First-principles data

Formula, Symmetry, Functional, Result
ZnMnTeSe, R3m, r2SCAN+rVV10, "root mean square atomic displacement (Se, ∥ c, 298 K) 0.123 Å; root-mean-square displacement of selenium perpendicular to the c axis at 298 K 0.120 Å"
Mg2MnNbO6, P1, r2SCAN+U, "rms displacement of Nb along the a axis at 298 K 0.058 Å; rms displacement of Nb along the b axis at 298 K 0.056 Å; root mean square atomic displacement (Nb, ∥ c, 298 K) 0.057 Å; rms displacement of O along the a axis at 298 K 0.071 Å; rms displacement of O along the b axis at 298 K 0.070 Å; root mean square atomic displacement (O, ∥ c, 298 K) 0.072 Å"
Cu2CdGeTeSe3, Cm, r2SCAN+rVV10, "rms displacement of Ge along the a axis at 298 K 0.099 Å; rms displacement of Ge along the b axis at 298 K 0.101 Å; root mean square atomic displacement (Ge, ∥ c, 298 K) 0.097 Å; rms displacement of Te along the a axis at 298 K 0.105 Å; rms displacement of Te along the b axis at 298 K 0.113 Å; root mean square atomic displacement (Te, ∥ c, 298 K) 0.114 Å"
Ba2V3O9, P2_1, r2SCAN+U, "rms displacement of Ba along the a axis at 298 K 0.098 Å; rms displacement of Ba along the b axis at 298 K 0.116 Å; root mean square atomic displacement (Ba, ∥ c, 298 K) 0.095 Å; rms displacement of V along the a axis at 298 K 0.090 Å; rms displacement of V along the b axis at 298 K 0.078 Å; root mean square atomic displacement (V, ∥ c, 298 K) 0.081 Å"
HgCd2Se3, Cc, r2SCAN+rVV10, "rms displacement of Se along the a axis at 298 K 0.141 Å; rms displacement of Se along the b axis at 298 K 0.140 Å; root mean square atomic displacement (Se, ∥ c, 298 K) 0.143 Å"
GeOSe, P21/c, r2SCAN+rVV10, "rms displacement of Ge along the a axis at 298 K 0.128 Å; rms displacement of Ge along the b axis at 298 K 0.107 Å; root mean square atomic displacement (Ge, ∥ c, 298 K) 0.097 Å; rms displacement of O along the a axis at 298 K 0.139 Å; rms displacement of O along the b axis at 298 K 0.114 Å; root mean square atomic displacement (O, ∥ c, 298 K) 0.174 Å"
Ba2InGaS5, Cmc2_1, r2SCAN+rVV10, "rms displacement of Ga along the a axis at 298 K 0.105 Å; rms displacement of Ga along the b axis at 298 K 0.106 Å; root mean square atomic displacement (Ga, ∥ c, 298 K) 0.111 Å; rms displacement of S along the a axis at 298 K 0.103 Å; rms displacement of S along the b axis at 298 K 0.123 Å; root mean square atomic displacement (S, ∥ c, 298 K) 0.108 Å"
CrRhBr6, C2, r2SCAN+U+rVV10, "rms displacement of Br along the a axis at 298 K 0.115 Å; rms displacement of Br along the b axis at 298 K 0.115 Å; root mean square atomic displacement (Br, ∥ c, 298 K) 0.125 Å"